Computed values

* iron diindium tetrasulfide [I-42m, tetragonal], (101) surface, 4.9 Å film: PBEsol net spin moment 0.57 Bohr magnetons per atom
* MnAl2Ge [Cmcm], (001) surface, 15.7 Å film: LDA net spin moment 0.01 Bohr magnetons per atom